Computed values

Within HSE06, a complex of an interstitial H atom and a C dopant on an O site in monoclinic ZrO<sub>2</sub> (space group #14) (charge 0, spin 1/2, on the O site with 3 Zr at a mean 2.09 Å, about C1 symmetry, nucleus: Zr with 6 O at 2.04 to 2.29 Å and 1 C at 2.33 Å, 2.33 Å from the atom with the most spin) (remark: this charge is never the stable one; the isotropic part is numerically unsure by about 3 MHz; the isotropic part lacks core polarization) is found to have a zirconium-91 principal hyperfine coupling (smallest in magnitude) of -33.8 MHz, an intermediate-magnitude principal value of the ⁹¹Zr hyperfine tensor of -34.0 MHz and an A(⁹¹Zr) principal value (largest in magnitude) of -53.5 MHz.